{"formula": "gas-phase dissociative electron attachment e⁻ + BMe2(OEt) → BMe2⁻ + OEt", "xc": "r2SCAN-D4//ωB97X-D3(BJ)", "remark": "not checked against measurements; a structure keeps a stray imaginary mode", "thermochemical threshold energy at 0 K [eV]": 5.60}
{"formula": "wurtzite GaN doped with 4.17% B on the cation sites", "case": "(0001) film at -2% biaxial strain, one quasi-random Ga46B2N48 cell, lowest unconstrained path found for polarization reversal in 48 formula units", "xc": "HSE06 on r2SCAN+rVV10 geometries", "theoretical band gap (at the transition state) [eV]": 3.5}